Computed values

MACE-MPA-0 (machine-learned potential) run on Cr3Si-type Mo3Pt, -0.8% uniaxial strain parallel to [111] finished: strain energy per atom = 0.462 meV atom⁻¹, uniaxial tensile stress (negative in compression) = -1.181 GPa
r²SCAN run on orthorhombic BaSrZr2O6 in Cmcm, orthorhombic, under biaxial strain of +1.6% in the (001) plane, other dimensions fixed finished: strain energy per atom = 8.035 meV atom⁻¹, mean in-plane normal stress in the tension-positive convention = 5.741 GPa
PET-OMat-S (machine-learned potential) run on monoclinic PtNiGeSi in Pm, monoclinic, under biaxial strain of +3% in the (001) plane, other dimensions fixed finished: strain energy per atom = 25.55 meV atom⁻¹, mean in-plane normal stress in the tension-positive convention = 8.608 GPa
PET-OMat-S (machine-learned potential) run on rhombohedral BaAg2Pb in R-3m, rhombohedral, -2% uniaxial strain parallel to [0001] finished: strain energy per atom = 0.758 meV atom⁻¹, uniaxial tensile stress (negative in compression) = -0.331 GPa
MACE-MPA-0 (machine-learned potential) run on Mn3SnN in R-3m, +2.4% biaxial strain in the (0001) plane, other dimensions held (remark: doubtful) finished: strain energy per atom = 8.856 meV atom⁻¹, mean in-plane normal stress in the tension-positive convention = 4.594 GPa
r2SCAN+rVV10 run on orthorhombic PbSe in Cmcm, orthorhombic, +2.4% uniaxial strain parallel to [100] finished: strain energy per atom = 2.756 meV atom⁻¹, uniaxial tensile stress (negative in compression) = 1.304 GPa
GFN1-xTB (tight binding) run on fcc Ir in Fm-3m, +1.5% biaxial strain in the (111) plane finished: strain energy per atom = 8.462 meV atom⁻¹, mean in-plane normal stress in the tension-positive convention = 5.316 GPa
PET-OMat-S (machine-learned potential) run on zincblende CdSe in F-43m, cubic, -1.5% biaxial strain parallel to (111) finished: strain energy per atom = 3.314 meV atom⁻¹, mean in-plane normal stress in the tension-positive convention = -1.212 GPa
SevenNet-l3i5+D3(BJ) (machine-learned potential) run on rhombohedral Bi2Sb2Se3Te3 in R3m, rhombohedral, +2% uniaxial strain parallel to [1-100] finished: strain energy per atom = 1.337 meV atom⁻¹, uniaxial tensile stress (negative in compression) = 0.734 GPa
r²SCAN run on tetragonal AlPO4 in I-4, tetragonal, -0.75% biaxial strain parallel to (001) finished: strain energy per atom = 0.185 meV atom⁻¹, mean in-plane normal stress in the tension-positive convention = -0.259 GPa
GGA-PBE run on Mg2SiSe6S, two-dimensional (2D) nanosheet, biaxially strained in plane by +1.5% (remark: doubtful: the cells may differ in a second way, such as a distortion that only some of them made, so their differences needn't come from the stated change) finished: strain energy per atom = 54.27 meV atom⁻¹, average in-plane stress (tensile positive) = 2.936 N/m
EAM (force field) run on cubic Mg4Ag3Au in Im-3m, cubic, under biaxial strain of -2.25% in the (001) plane, other dimensions fixed finished: strain energy per atom = 10.40 meV atom⁻¹, mean in-plane normal stress in the tension-positive convention = -4.001 GPa